Computed values

With DFT-LDA, we obtain for a CuInP2S6-type monolayer of CuInP2S6 (at -1% biaxial strain, in a form with the mobile ion in the middle plane, moved towards the other metal, on the polar form's lattice) (remark: not checked against measurements) a ΔE relative to the polar state of 189.61 meV per 10-atom cell.